{"formula": "free-standing (010) slab of monoclinic (P21/c) HfO2 with 6 cation layers", "case": "NH3 coverage of 1 per 26 Å² on each side", "xc": "r2SCAN+rVV10", "remark": "not checked against measurements", "CN_eff (cation layer 1 from the surface, two-face average)": 6.2, "CN_eff (cation layer 2 from the surface, two-face average)": 6.7, "CN_eff (cation layer 3 from the surface, two-face average)": 6.8}